formula & symmetry & system & theory & remark & result \\
\hline
tetragonal magnesium hafnium platinum antimonide (MgHfPt$_{2}$Sb$_{2}$) & I-42d, no. 122 & holes & r2SCAN with spin–orbit coupling & The undoped crystal's own electrons and holes change the coefficient by 10 μV/K or more up to 10¹⁹ per cm³ at 300 K, up to 10¹⁹ at 600 K and up to 10²⁰ at 900 K, and the second set's often at heavier doping and lower temperature too. Those values hang on the gap, and on giving electrons and holes the same relaxation time. HSE06 gives these bands a gap of 0.07 eV & S (300 K, doping 1e+18 cm⁻³) 56 μV/K; S (300 K, doping 1e+19 cm⁻³) 166 μV/K; S (300 K, doping 1e+20 cm⁻³) 79 μV/K; S (300 K, doping 1e+21 cm⁻³) 29 μV/K \\
Bi2AlCrO6 & R3 & at 300 K & r2SCAN+U & - & median free path ℓ of the phonons that carry heat 61 nm; median speed of heat-carrying phonons 2.8 km/s; median heat-carrier lifetime 21 ps \\
monoclinic Ni$_{3}$PtO$_{2}$(BO$_{3}$)$_{2}$ & C2/m, no. 12 & evaluated at temperature T = 300 K & r2SCAN+U & - & median free path ℓ of the phonons that carry heat 84 nm; median speed of heat-carrying phonons 3.3 km/s; median heat-carrier lifetime 23 ps \\
monoclinic strontium indium tantalum oxide (Sr$_{2}$InTaO$_{6}$) & C2/m, no. 12 & - & r²SCAN & - & ε$_{s}$ 24.5 \\
tetragonal AgGaGeO$_{4}$ & I-4, no. 82 & - & r²SCAN & signs depend on the cell's orientation & r$_{13}$^el -0.33 pm/V; r$_{41}$^el -0.58 pm/V; r$_{63}$^el -0.57 pm/V; r$_{51}$^el -0.34 pm/V \\
GaSiO3 & P-31m & electrons & r2SCAN with spin–orbit coupling & - & peak thermoelectric power factor per relaxation time at 300 K 9.6 ×10¹⁰ W/(m K² s); peak thermoelectric power factor per relaxation time at 600 K 28 ×10¹⁰ W/(m K² s); peak thermoelectric power factor per relaxation time at 900 K 44 ×10¹⁰ W/(m K² s) \\
orthorhombic nickel cobalt iron oxide (NiCoFeO$_{4}$) & Imma, no. 74 & - & r2SCAN+U & - & average self-force constant of Ni 259 N/m; average self-force constant of Co 442 N/m; average self-force constant of Fe 301 N/m; average self-force constant of O 232 N/m \\
orthorhombic NbSbO$_{4}$ & Pna2$_{1}$, no. 33 & - & r²SCAN & signs depend on the cell's orientation & r$_{13}$^el 0.66 pm/V; r$_{23}$^el 0.00 pm/V; r$_{33}$^el -0.83 pm/V; r$_{51}$^el 0.66 pm/V; r$_{42}$^el 0.00 pm/V \\
tetragonal plutonium ditelluride & P4/nmm, no. 129 & - & GGA-PBEsol & - & electron-phonon coupling strength in the minority spin channel 0.38; electron–phonon transport coupling constant λ$_{tr}$ for minority-spin carriers 0.55 \\
rhombohedral CdGa$_{4}$P$_{4}$S & R3m, no. 160 & - & r2SCAN with spin–orbit coupling & - & undoped electrical conductivity over relaxation time at 900 K 9.5e-05 ×10¹⁸ per Ω m s \\
triclinic ordered Ge$_{0.3125}$Si$_{0.6875}$ & P1, no. 1 & - & r²SCAN & signs depend on the cell's orientation & piezoelectric polarisation per unit strain, e$_{11}$ 0.00 C/m²; piezoelectric polarisation per unit strain, e$_{12}$ 0.00 C/m²; piezoelectric polarisation per unit strain, e$_{13}$ 0.00 C/m²; piezoelectric polarisation per unit strain, e$_{14}$ 0.00 C/m²; piezoelectric polarisation per unit strain, e$_{15}$ 0.00 C/m²; piezoelectric polarisation per unit strain, e$_{16}$ 0.00 C/m² \\
rhombohedral nickel platinum oxide (NiPtO$_{3}$) & R-3, no. 148 & evaluated at temperature T = 300 K & r2SCAN+U & - & κ$_{L}$ ∥ a (within one 100 nm grain) 14 W/m-K; b-axis κ$_{ph}$ within one 100 nm crystallite 14 W/m-K; lattice thermal conductivity along the c axis within a single 100 nm grain 8.4 W/m-K \\
monoclinic GeSiON$_{2}$ & P2$_{1}$, no. 4 & - & r²SCAN & - & ε$_{s}$ 6.5 \\
orthorhombic silver gold fluoride (AgAuF$_{7}$) & Pnma, no. 62 & - & HSE & - & electronic dielectric constant 3.11; refractive index (RI) 1.76; double refraction 0.298; sub-bandgap reflectance 0.076; α$_{el}$ 13.7 Å³ per formula unit \\
trigonal Eu$_{2}$H$_{3}$Cl & P-3m1, no. 164 & - & r²SCAN & - & mean vibrational frequency 482 cm⁻¹; Debye temperature θ$_{D}$ from the average phonon frequency 925 K; widest gap in the phonon density of states 319 cm⁻¹; zero-point vibrational energy 89.6 meV per atom; specific heat at constant volume at 298 K 0.281 J/g·K \\
Li4GeO4 & Cmcm & electrons & r2SCAN with spin–orbit coupling & - & S (300 K, doping 1e+18 cm⁻³) -424 μV/K; S (300 K, doping 1e+19 cm⁻³) -231 μV/K; S (300 K, doping 1e+20 cm⁻³) -79 μV/K \\